First-principles data

ωB97M-V/C-PCM//B3LYP-D4 run on aqueous-phase oxidation of SiF3-SiH(SiH3)2 (a model cluster for silicon) by HO2⁻ at the Si-Si bond, explicit solvation by 3 extra waters, 1 molar etchant, oxidation in more than one elementary step (remark: this method missed its lab check) finished: free energy of the pre-reaction complex with respect to the isolated reactants at 25 °C = 15.5 kJ/mol, ΔG(INT) vs. separated reactants (adduct, 25 °C) = -66.4 kJ/mol, second transition-state free energy at 25 °C for silicon–oxygen bond formation with hydrogen transfer and cleavage of the Si–Si and O–O bonds, referenced to infinitely separated reactants = -21.5 kJ/mol, G_rel of the product complex (25 °C, reference: infinitely separated reactants) = -593.8 kJ/mol
ωB97M-V/SMD//B3LYP-D4 run on the aqueous cleavage of the Ge-Ge bond of Ge(GeH3)(OH)2-GeH3 (a cluster model of germanium) by OH⁻, no further explicit waters, etchant at 1 mol/L, associative path (remark: this method missed its lab check; with so few waters the separated reactants lie too high, so the etchant seems too reactive) finished: free energy of the pre-reaction complex with respect to the isolated reactants at 25 °C = -22.9 kJ/mol, ΔG at 25 °C from the separated reactants to the first transition state (Ge–O bond formation with hydrogen transfer) = 7.6 kJ/mol, ΔG of the first intermediate (adduct) vs. separated reactants at 25 °C = -15.7 kJ/mol, relative Gibbs energy of TS2 (Ge-Ge cleavage, 25 °C, separated reactants = 0) = -0.6 kJ/mol, free energy of intermediate 2, with the bond cleaved and a new group on the centre, relative to the isolated reactants at 25 °C = -10.2 kJ/mol, relative Gibbs energy of the third transition state (hydrogen transfer, 25 °C, separated reactants = 0) = 26.8 kJ/mol
ωB97M-V/C-PCM//B3LYP-D4 run on reaction of H3PO4 with Ti(OH)3–OTi(OH)3 (model compound for TiO2) that cleaves the Ti–O linkage in aqueous solution, microsolvated with 1 extra explicit H₂O, c(etchant) = 1 mol L⁻¹, new group adds to the metal first (remark: this method missed its lab check; includes the metal's uptake of water; the metal may hold too few waters; forms with a further bridge, which can be much lower, were left out) finished: free energy of the pre-reaction complex with respect to the isolated reactants at 25 °C = -2.4 kJ/mol, Gibbs energy of activation Δ‡G for TS1 measured from the isolated reactants (formation of the Ti-O bond, 25 °C) = -7.8 kJ/mol, Gibbs free energy of the first intermediate (bond intact, new non-water ligand on the metal) relative to the separated reactants at 25 °C = -46.1 kJ/mol, free energy of the hydrogen-transfer transition state TS2 with respect to the isolated reactants at 25 °C = 11.7 kJ/mol, ΔG(IM2) relative to isolated reactants (bond unbroken, new metal-bound group other than H₂O, T = 25 °C) = -12.6 kJ/mol, Gibbs free energy of TS3 (Ti-O bond formation) relative to the separated reactants at 25 °C = 6.6 kJ/mol
ωB97M-V/C-PCM//B3LYP-D4 run on aqueous-phase attack of the OH⁻ ion that cleaves the Si–N bond of SiF3-N(SiH3)2 (a cluster representing silicon nitride), A-type (associative) path, +1 explicit H2O, 1 M etchant (remark: this method missed its lab check; with so few waters the separated reactants lie too high, so the etchant seems too reactive) finished: free energy of the pre-reaction complex with respect to the isolated reactants at 25 °C = 34.1 kJ/mol, ΔG(INT) vs. separated reactants (adduct, 25 °C) = -126.6 kJ/mol, Gibbs free energy ΔG at 25 °C of the second transition state, involving cleavage of the Si–N bond and 2 hydrogen transfers, referenced to infinitely separated reactants = -28.6 kJ/mol, G_rel of the product complex (25 °C, reference: infinitely separated reactants) = -141.9 kJ/mol
ωB97M-V/SMD//B3LYP-D4 run on aqueous Si-N bond scission in Si(SiH3)3-NHSiH3, a silicon-rich nitride cluster, by the HF2⁻ anion, plus 3 explicit H2O, etchant conc. 1 M, proceeding associatively (remark: this method missed its lab check) finished: free energy of the pre-reaction complex with respect to the isolated reactants at 25 °C = 29.6 kJ/mol, ΔG at 25 °C from the separated reactants to the first transition state (Si–F bond formation with hydrogen transfer) = 44.7 kJ/mol, ΔG(INT) vs. separated reactants (adduct, 25 °C) = 1.4 kJ/mol, G_rel of the product complex (25 °C, reference: infinitely separated reactants) = -18.1 kJ/mol
LC-ωPBE-D3(BJ)/SMD//B3LYP-D4 run on HF2⁻-induced splitting of Si(OSiH3)(OH)2-OSiH3 (SiO2 model cluster) at its Si–O bond under aqueous conditions, no further explicit solvent waters, etchant at 1 M, associative pathway (remark: this method missed its lab check; with so few waters the separated reactants lie too high, so the etchant seems too reactive) finished: free energy of the pre-reaction complex with respect to the isolated reactants at 25 °C = 0.2 kJ/mol, Gibbs energy of activation Δ‡G for TS1 measured from the isolated reactants (formation of the Si-F bond, 25 °C) = 37.0 kJ/mol, ΔG(INT) vs. separated reactants (adduct, 25 °C) = 23.7 kJ/mol, free-energy change from the separated reactants to the second transition state (Si–O bond scission accompanied by hydrogen transfer) at 25 °C = 41.3 kJ/mol, G_rel of the product complex (25 °C, reference: infinitely separated reactants) = 12.4 kJ/mol
PBE0-D3(BJ)/SMD//B3LYP-D4 run on water attack on Si(SiH3)3-H (a cluster analogue of silicon) with Si–H bond rupture in aqueous media, direct pathway with no adduct intermediate, in pure water, 6 extra water molecules treated explicitly (remark: this method missed its lab check) finished: free energy of the pre-reaction complex with respect to the isolated reactants at 25 °C = 18.4 kJ/mol, transition-state Gibbs energy with respect to the separated reactants at 25 °C (Si-O bond forming, Si-H bond breaking, 4 hydrogen transfers) = 134.0 kJ/mol, G_rel of the product complex (25 °C, reference: infinitely separated reactants) = -11.8 kJ/mol
ωB97M-V/C-PCM//B3LYP-D4 run on water-induced Si–Si bond scission in the SiH2(SiH3)-SiH3 cluster model of silicon in aqueous solution, 1 M etchant, no further explicit water, direct path not via an adduct (remark: this method missed its lab check) finished: free energy of the pre-reaction complex with respect to the isolated reactants at 25 °C = 15.0 kJ/mol, TS Gibbs energy relative to the separated reactants at 25 °C (Si-O formation, Si-Si rupture, H transfer) = 179.3 kJ/mol, G_rel of the product complex (25 °C, reference: infinitely separated reactants) = -48.8 kJ/mol
r2SCAN-D4/SMD//B3LYP-D4 run on the aqueous cleavage of the Si-C bond of Si(OH)3-CH2F (a cluster model of a low-k film, as made or after a plasma) by acid hydrolysis with H3O⁺, 3 further explicit waters, etchant at 1 mol/L, associative path (remark: this method missed its lab check; probably too high, as the hydronium must stay beside the bond) finished: free energy of the pre-reaction complex with respect to the isolated reactants at 25 °C = 23.0 kJ/mol, Gibbs energy of activation Δ‡G for TS1 measured from the isolated reactants (formation of the Si-O bond, 25 °C) = 61.3 kJ/mol, ΔG(INT) vs. separated reactants (adduct, 25 °C) = 54.4 kJ/mol, Gibbs free energy of TS2 (Si–C bond cleavage with 2 H transfers) relative to the separated reactants at 25 °C = 176.3 kJ/mol, G_rel of the product complex (25 °C, reference: infinitely separated reactants) = -77.1 kJ/mol
ωB97M-V/SMD//B3LYP-D4 run on oxidation of the Si-Si bond in the silicon cluster model SiH(SiH3)(OH)-SiH3 by aqueous H2O2/HF, 3 extra waters included explicitly, relative to the preassociated etchant at 1 M, single-step oxidation path (remark: this method missed its lab check) finished: free energy of the pre-reaction complex with respect to the isolated reactants at 25 °C = 18.2 kJ/mol, ΔG‡ (separated-reactant reference), 2 Si-O bonds form while Si-Si and O-O break and 3 H transfer, 25 °C = 98.0 kJ/mol, G_rel of the product complex (25 °C, reference: infinitely separated reactants) = -513.1 kJ/mol
LC-ωPBE-D3(BJ)/SMD//B3LYP-D4 run on Si–Ge bond oxidation in SiF3-Ge(GeH3)3 (SiGe model cluster) by aqueous HO2⁻, explicit solvation by 3 extra waters, 1 molar etchant, oxidation in more than one elementary step (remark: this method missed its lab check) finished: free energy of the pre-reaction complex with respect to the isolated reactants at 25 °C = 22.3 kJ/mol, ΔG(INT) vs. separated reactants (adduct, 25 °C) = -47.6 kJ/mol, G(TS2) − G(separated reactants) at 25 °C (TS2: Ge–O formation, Si–Ge and O–O cleavage, H transfer) = 7.7 kJ/mol, G_rel of the product complex (25 °C, reference: infinitely separated reactants) = -503.0 kJ/mol
r2SCAN-D4/SMD//B3LYP-D4 run on oxidation of the Zn–S bond in the ZnS cluster model Zn(OH)(H2O)2-SH by Br2 in aqueous solution, explicit solvation by 3 extra waters, 1 molar etchant, oxidation in more than one elementary step (remark: this method missed its lab check; includes the metal's uptake of water; the metal may hold too few waters) finished: free energy of the pre-reaction complex with respect to the isolated reactants at 25 °C = -2.9 kJ/mol, Gibbs energy of activation Δ‡G for TS1 measured from the isolated reactants (formation of the S-Br bond, 25 °C) = 4.3 kJ/mol, ΔG(INT1) relative to the separated reactants, bond intact and no new ligand but water on the metal, 25 °C = -66.9 kJ/mol, ΔG of INT2 relative to the separated reactants (bond intact, oxidant cleaved, no new non-water ligand on the metal, 25 °C) = -140.6 kJ/mol, Gibbs energy of the third intermediate relative to the separated reactants (with the bond whole and a new group other than water on the metal after the oxidant has split, 25 °C) = -162.2 kJ/mol, Gibbs free energy of the fourth transition state (Zn-S bond cleavage) relative to the separated reactants at 25 °C = -111.2 kJ/mol
LC-ωPBE-D3(BJ)/SMD//B3LYP-D4 run on aqueous cleavage of the B-O bond of B(OH)F-OSi(OH)3 (a cluster model of borosilicate glass) by HF with H3PO4, 3 more waters included explicitly, 1 mol dm⁻³ etchant with its components already associated, proceeds associatively (remark: this method missed its lab check) finished: free energy of the pre-reaction complex with respect to the isolated reactants at 25 °C = 19.1 kJ/mol, ΔG at 25 °C from the separated reactants to the first transition state (B–F bond formation with hydrogen transfer) = 37.3 kJ/mol, ΔG of the first intermediate (adduct) vs. separated reactants at 25 °C = -7.1 kJ/mol, free energy at 25 °C of the second activated complex (2 hydrogen transfers) relative to the sum of the individual reactant free energies = 6.7 kJ/mol, Gibbs free energy of the second intermediate (adduct) relative to the separated reactants at 25 °C = -21.3 kJ/mol, G_rel of the product complex (25 °C, reference: infinitely separated reactants) = -17.5 kJ/mol
ωB97M-V/C-PCM//B3LYP-D4 run on the aqueous oxidation of the Si-Ge bond of Si(GeH3)(OH)F-GeH3 (a cluster model of SiGe) by H2O2, 3 further explicit waters, etchant at 1 mol/L, multistep oxidation (remark: this method missed its lab check) finished: free energy of the pre-reaction complex with respect to the isolated reactants at 25 °C = 32.5 kJ/mol, ΔG(INT) vs. separated reactants (adduct, 25 °C) = 55.3 kJ/mol, G(TS2) − G(separated reactants) at 25 °C (TS2: Ge–O formation, Si–Ge and O–O cleavage, H transfer) = 84.0 kJ/mol, G_rel of the product complex (25 °C, reference: infinitely separated reactants) = -447.3 kJ/mol
DLPNO-CCSD(T)/CBS//B3LYP-D4 plus ωB97M-V/SMD solvation run on OH⁻-induced splitting of In(OH)2(H2O)-PH2 (InP model cluster) at its In–P bond under aqueous conditions, 1 explicit waters beyond the reactants, c(etchant) = 1 mol/L, hydrolysis (remark: this method missed its lab check; includes the metal's uptake of water; the metal may hold too few waters; with so few waters the separated reactants lie too high, so the etchant seems too reactive) finished: free energy of the pre-reaction complex with respect to the isolated reactants at 25 °C = -56.8 kJ/mol, G(TS1) − G(separated reactants) for In–P scission at 25 °C = 49.7 kJ/mol, ΔG(INT) relative to reactants at infinite separation, bond broken, no new group other than water on the metal, 25 °C = 36.5 kJ/mol, free energy of the hydrogen-transfer transition state TS2 with respect to the isolated reactants at 25 °C = 41.0 kJ/mol, G_rel of the product complex (25 °C, reference: infinitely separated reactants) = -31.0 kJ/mol
r2SCAN-D4/SMD//B3LYP-D4 run on Ti(OH)3-OTi(OH)3 + H2C2O4 Ti-O bond-cleavage step in water, on a cluster model of TiO2, 3 additional explicit water molecules, 1 M etchant, pathway in which the metal first binds the incoming group (remark: this method missed its lab check; includes the metal's uptake of water; the metal may hold too few waters; forms with a further bridge, which can be much lower, were left out) finished: free energy of the pre-reaction complex with respect to the isolated reactants at 25 °C = -25.5 kJ/mol, Gibbs energy of activation Δ‡G for TS1 measured from the isolated reactants (formation of the Ti-O bond, 25 °C) = -3.1 kJ/mol, Gibbs free energy of the first intermediate (bond intact, new non-water ligand on the metal) relative to the separated reactants at 25 °C = -37.2 kJ/mol, ΔG(IM2) relative to isolated reactants (bond unbroken, new metal-bound group other than H₂O, T = 25 °C) = -81.1 kJ/mol, G_rel of the 3rd TS (Ti-O bond-breaking step, T = 25 °C, zero at isolated reactants) = -23.6 kJ/mol, G_rel of the product complex (25 °C, reference: infinitely separated reactants) = -53.7 kJ/mol
PBE0-D3(BJ)/SMD//B3LYP-D4 run on rupture of the Si–N linkage of Si(NHSiH3)2(NH2)–NHSiH3 (a molecular model of silicon nitride) by H3PO4 and H3O⁺ acting together in water, 3 more waters included explicitly, 1 mol dm⁻³ etchant with its components already associated, proceeds associatively (remark: this method missed its lab check) finished: free energy of the pre-reaction complex with respect to the isolated reactants at 25 °C = -37.3 kJ/mol, Gibbs energy of activation Δ‡G for TS1 measured from the isolated reactants (formation of the Si-O bond, 25 °C) = 7.1 kJ/mol, ΔG of the first intermediate (adduct) vs. separated reactants at 25 °C = -25.2 kJ/mol, free energy of the hydrogen-transfer transition state TS2 with respect to the isolated reactants at 25 °C = -23.7 kJ/mol, Gibbs free energy of the second intermediate (adduct) relative to the separated reactants at 25 °C = -48.3 kJ/mol, G_rel of the 3rd TS (Si-N bond-breaking step, T = 25 °C, zero at isolated reactants) = -29.0 kJ/mol
PBE0-D3(BJ)/SMD//B3LYP-D4 run on Ge–Si bond oxidation in Ge(SiH3)3-SiH3 (SiGe model cluster) by aqueous ClO⁻, explicit solvation by 3 extra waters, 1 molar etchant, oxidation in more than one elementary step (remark: this method missed its lab check) finished: free energy of the pre-reaction complex with respect to the isolated reactants at 25 °C = 42.3 kJ/mol, Gibbs energy of activation Δ‡G for TS1 measured from the isolated reactants (formation of the Si-O bond, 25 °C) = 50.6 kJ/mol, ΔG of the pre-cleavage intermediate measured from the separated reactants at 25 °C = 44.7 kJ/mol, Gibbs energy of the second transition state relative to the separated reactants (Ge-O forms, Ge-Si breaks and O-Cl breaks, 25 °C) = 46.9 kJ/mol, G_rel of the product complex (25 °C, reference: infinitely separated reactants) = -337.2 kJ/mol
ωB97M-V/C-PCM//B3LYP-D4 run on reaction of HF with TaO(OH)2–OTaO(OH)2 (model compound for Ta2O5) that cleaves the Ta–O linkage in aqueous solution, 3 additional explicit water molecules, 1 M etchant, pathway in which the metal first binds the incoming group (remark: this method missed its lab check; includes the metal's uptake of water; the metal may hold too few waters; forms with a further bridge, which can be much lower, were left out) finished: free energy of the pre-reaction complex with respect to the isolated reactants at 25 °C = -115.0 kJ/mol, Gibbs energy of activation Δ‡G for TS1 measured from the isolated reactants (formation of the Ta-F bond, 25 °C) = -89.0 kJ/mol, free energy of the hydrogen-transfer transition state TS2 with respect to the isolated reactants at 25 °C = -107.5 kJ/mol, G_rel of the 3rd TS (Ta–O bond scission with H transfer, T = 25 °C, zero at isolated reactants) = -107.6 kJ/mol
ωB97M-V/C-PCM//B3LYP-D4 run on aqueous cleavage of the Si-O bond of SiF3-OSiH3 (a cluster model of SiO2) by water (helped by acetic acid), plus 3 explicit H2O, etchant conc. 1 M, proceeding associatively (remark: this method missed its lab check) finished: free energy of the pre-reaction complex with respect to the isolated reactants at 25 °C = 28.1 kJ/mol, ΔG of the first intermediate (adduct) vs. separated reactants at 25 °C = 21.1 kJ/mol, ΔG‡(TS2) with respect to the separated reactants for Si–O bond formation at 25 °C = 38.2 kJ/mol, Gibbs free energy of the second intermediate (adduct) relative to the separated reactants at 25 °C = 14.5 kJ/mol, G_rel of the 3rd TS (2 H transfers, T = 25 °C, separated reactants as reference) = 30.8 kJ/mol, G(INT3, adduct) − G(separated reactants) at 25 °C = 27.3 kJ/mol
ωB97M-V/SMD//B3LYP-D4 run on reaction of H3PO4 with Zn(OH)(H2O)2–SH (model compound for ZnS) that cleaves the Zn–S linkage in aqueous solution, 3 additional explicit water molecules, 1 M etchant, pathway in which the metal first binds the incoming group (remark: this method missed its lab check; includes the metal's uptake of water; the metal may hold too few waters) finished: free energy of the pre-reaction complex with respect to the isolated reactants at 25 °C = -36.5 kJ/mol, Gibbs energy of activation Δ‡G for TS1 measured from the isolated reactants (formation of the Zn-O bond, 25 °C) = -24.4 kJ/mol, ΔG of the intermediate vs. separated reactants (bond intact, new ligand other than H2O on the metal, 25 °C) = -55.7 kJ/mol, Gibbs energy of the Zn–S cleavage transition state (TS2) at 25 °C measured from the reactants at infinite separation = -0.2 kJ/mol, G_rel of the product complex (25 °C, reference: infinitely separated reactants) = -14.8 kJ/mol
ωB97M-V/SMD//B3LYP-D4 run on reaction Si(OH)3-OSn(OH)3 + H3PO4 (aqueous Si–O cleavage, Sn silicate cluster model), plus 3 explicit H2O, etchant conc. 1 M, proceeding associatively (remark: this method missed its lab check; includes the metal's uptake of water; the metal may hold too few waters; forms with a further bridge, which can be much lower, were left out) finished: free energy of the pre-reaction complex with respect to the isolated reactants at 25 °C = -45.0 kJ/mol, ΔG of the first intermediate (adduct) vs. separated reactants at 25 °C = -19.9 kJ/mol, G(INT3, adduct) − G(separated reactants) at 25 °C = -4.7 kJ/mol
ωB97M-V/SMD//B3LYP-D4 run on acetic acid-induced Si–O scission in SiF3-OSi(OH)3 (a cluster mimicking SiO2) in aqueous medium, plus 3 explicit H2O, etchant conc. 1 M, proceeding associatively (remark: this method missed its lab check) finished: free energy of the pre-reaction complex with respect to the isolated reactants at 25 °C = 12.3 kJ/mol, Gibbs energy of activation Δ‡G for TS1 measured from the isolated reactants (formation of the Si-O bond, 25 °C) = 16.2 kJ/mol, ΔG of the first intermediate (adduct) vs. separated reactants at 25 °C = 15.5 kJ/mol, ΔG‡(TS2) with respect to the separated reactants for Si–O bond formation at 25 °C = 40.5 kJ/mol, Gibbs free energy of the second intermediate (adduct) relative to the separated reactants at 25 °C = 17.2 kJ/mol, G_rel of the 3rd TS (Si–O bond scission with H transfer, T = 25 °C, zero at isolated reactants) = 48.8 kJ/mol
r2SCAN-D4/SMD//B3LYP-D4 run on silicon-germanium bond oxidation by an aqueous etchant of H2O2 plus HF in the SiH2(OH)-GeH3 cluster used to model SiGe, microsolvated by 3 additional waters, 1 M etchant with its components preassociated, oxidation via a stepwise route (remark: this method missed its lab check) finished: free energy of the pre-reaction complex with respect to the isolated reactants at 25 °C = 12.6 kJ/mol, G(TS1) − ΣG(isolated reactants) at 25 °C (Si–O bond formation and 5 H transfers) = 51.1 kJ/mol, ΔG(INT) vs. separated reactants (adduct, 25 °C) = 31.7 kJ/mol, ΔG(TS2) vs. separated reactants, Ge–O bond forming, Si–Ge and O–O bonds breaking, 3 H transfers, T = 25 °C = 50.7 kJ/mol, G_rel of the product complex (25 °C, reference: infinitely separated reactants) = -446.1 kJ/mol